Computed values

Formula  Symmetry  Functional  Atomic volume [Å3/atom]
CdMn4Se5  I-4  r2SCAN+rVV10  25